DFT results

SiH3N(C(CH3)(NCH3))(CH3) adsorbed on Ni-terminated δ-Ni2Si(100) (axes b < a < c)
functional: optB88-vdW//rev-vdW-DF2
remark: the same calculation in rev-vdW-DF2 missed its lab check; some starts fell apart, so it may be short-lived
adsorption energy E_ads (negative = bound): -2.73 eV
formation energy with CH4(g), NH3(g), SiH4(g) and H2(g) as reference species: 1.44 eV

adsorbed HF on fluorinated bixbyite-phase Y2O3(111) with a bridging F density of 3.1 nm⁻², molecularly adsorbed at 0.52 per nm²
functional: ωB97M-V//r²SCAN+rVV10
remark: not checked against measurements; at best metastable, as a reacted form is lower in r2SCAN+rVV10
adsorption energy (negative if bound): -1.03 eV

AlCl3/α-cristobalite SiO2(101) with 4.9 F nm⁻², molecularly adsorbed at 0.61 per nm²
functional: CCSD(T)-corrected RPA+rSE//r²SCAN+rVV10
remark: not checked against measurements; counts from the monomer, though the vapour can be largely dimers
adsorption energy (negative if bound): -0.64 eV

adsorbed C2H6 on the silicon-terminated (210) surface of HfSi (indexed with b < c < a)
functional: RPBE//rev-vdW-DF2
remark: the same calculation in rev-vdW-DF2 missed its lab check
adsorption energy E_ads (negative = bound): 0.06 eV
ΔE_form (ref. CH4(g) and H2(g)): 0.89 eV